Simulation summary

Q: What does r2SCAN ΔSCF give for the complex formed by Si at a substitutional site and Sb at a substitutional site in diamond-cubic Ge (Fd-3m) (at the measured lattice, charge +1, atom: Ge with 3 Ge at 2.44 to 2.45 Å and 1 Sb at 2.63 Å, 2.6 Å from the defect) (remark: such values missed their lab check; one k-point can split like atoms by about 0.3 eV)?
A: The Ge 2p binding energy shift with respect to the pristine bulk is 0.43 eV, the initial-state contribution to the Ge 2p core-level shift relative to the perfect crystal is 0.44 eV and the ΔEB(Ge 2p) due to final-state effects (vs. the pristine host) is -0.01 eV.